Computed values

Calculations on Mo1 Se1 Te1 in P-3m1 with r2SCAN+rVV10 yield a lattice thermal conductivity along a at 300 K by the Boltzmann equation in r2SCAN of 31.72 W/(m K), a lattice thermal conductivity along b at 300 K by the Boltzmann equation in r2SCAN of 31.72 W/(m K), a lattice thermal conductivity along c at 300 K by the Boltzmann equation in r2SCAN of 1.99 W/(m K), a free path beyond which half of the heat is carried at 300 K by the Boltzmann equation in r2SCAN of 109.5 nm, a mean lattice thermal conductivity with one isotope of each element at 300 K by the Boltzmann equation in r2SCAN of 23.46 W/(m K) and a share of the heat-carrying phonons' scattering that is by four-phonon collisions at 300 K by the Boltzmann equation in r2SCAN of 2.4 %.